DFT results

compound & symmetry & system & method & near-Fermi-level density of states (DOS, window half-width ≈ 0.2 eV) [states/eV per atom] \\
\hline
MoCo2B2 & I4/mmm & on the lattice of NbCo2B2 & GAM & 0.735 \\